DFT results

Ba3NiO4 (space group R-3c), substitutional Si impurity at the O site (next to 1 Ni), 12.5% Si substitution by HISS → theoretical largest eigenvalue gap in the neighborhood of the Fermi level 1.328 eV, theoretical energy gap between occupied and unoccupied states 1.328 eV, net μ_spin per cell 4 Bohr magnetons, highest spin magnetic moment among all atomic sites 1.565 Bohr magnetons
MnSb2S4 (space group P-1) by rVV10 (remark: not the ground state) → theoretical largest eigenvalue gap in the neighborhood of the Fermi level 0.400 eV, theoretical energy gap between occupied and unoccupied states 0.400 eV [expt.: MnSb2S4 (phase not stated): band gap = 1.0 eV (600 to 750 K, thermal gap, electrical conductivity)]
BiSAt (space group P21/m), substitutional Br impurity at the At site, on 1 of 8 sublattice sites by r2SCAN+D3(BJ) → theoretical largest eigenvalue gap in the neighborhood of the Fermi level 1.620 eV, theoretical energy gap between occupied and unoccupied states 1.620 eV
K2YBiS4 (space group P2/m) by HSE06 hybrid DFT → theoretical largest eigenvalue gap in the neighborhood of the Fermi level 2.852 eV, theoretical energy gap between occupied and unoccupied states 2.852 eV
ordered Mg0.5Cd0.5Se0.5Te0.5 (space group R3m) by WC → theoretical largest eigenvalue gap in the neighborhood of the Fermi level 0.974 eV, theoretical energy gap between occupied and unoccupied states 0.974 eV
ZrF4 (space group I41/amd), substitutional Sb impurity at the Zr site, on 1 of 8 sublattice sites by DFT-LDA (remark: doubtful) → theoretical largest eigenvalue gap in the neighborhood of the Fermi level 3.060 eV
CsCuS (space group Cmcm), neutral Cs vacancy, 36-atom simulation cell by DFT (PBEsol) (remark: doubtful: the moment doesn't fit the electron count, so bands are partly filled on this k-mesh) → theoretical largest eigenvalue gap in the neighborhood of the Fermi level 1.615 eV, theoretical energy gap between occupied and unoccupied states 0.000 eV
ordered Ba0.75Ca0.25Te (space group P2/c), neutral interstitial Ar atom, 32-atom simulation cell by DD-r2SCANH → theoretical largest eigenvalue gap in the neighborhood of the Fermi level 2.642 eV, theoretical energy gap between occupied and unoccupied states 2.642 eV